Simulation summary

PET-OMat-S (machine-learned potential) predicts that a (11-20)-oriented hexagonal Al1 Nb1 surface (space group P-6m2) (10.3 Å thick film) has a surface energy σ of 1.68 J m⁻². PBE predicts that a (111)-oriented Cu surface (8.3 Å thick film) (remark: doubtful: it includes the strain energy of another functional's geometry) has a surface energy σ of 1.28 J m⁻². When Cu (Fm-3m) is measured, the mean surface energy is 1.67 J/m² (solid-vapour, used for boundary data at 1065 C). CHGNet 0.3.0 (machine-learned potential) gives a (100)-oriented orthorhombic ordered Hf0.5Zr0.5O2 surface (space group Cmmm) (6.8 Å thick film) a surface energy σ of 0.70 J m⁻². PBE gives a (010)-oriented orthorhombic ordered Ta0.5Nb0.5N surface (space group Pmc21) (5.7 Å thick film) a surface energy σ of 1.62 J m⁻².